First-principles data

Calculations on RbAg$_5$Se$_3$ [P4/nbm] (r2SCAN structure) with PBEsol + Boltzmann transport with a constant mean free path (remark: the same calculation in r2SCAN missed its lab check; its Fermi surface is small, so slight doping could change this greatly; a component's sign depends on the scattering that is assumed; so anisotropic that a polycrystal's value can lie far from the mean) yield an ordinary weak-field Hall coefficient at 295 K (negative if electron-like) (field along a) of 37.7 ×10⁻¹⁰ m³/C, an ordinary weak-field Hall coefficient at 295 K (negative if electron-like) (field along c) of 33.0 ×10⁻¹⁰ m³/C and an ordinary weak-field Hall coefficient at 295 K (negative if electron-like) (averaged over directions) of 36.1 ×10⁻¹⁰ m³/C.
With LAK on r2SCAN geometries, we obtain for an O atom (bonded to 1 In and 3 Zn; 3.30 Å from the defect) at an O vacancy holding one H (charge +1; as H on metal; the missing O was bonded to 1 In, 1 Ga and 1 Zn; nearest metals In at 1.8 Å, Zn at 2.5 Å, Ga at 2.6 Å, In at 3.2 Å and Zn at 3.4 Å) in non-crystalline In–Ga–Zn oxide with [In]:[Ga]:[Zn] = 1:1:4 (remark: such values missed their lab check; a learned potential made the glass; the sign means little, as η is near 1) a quadrupole coupling C_Q of ¹⁷O of 1.27 MHz.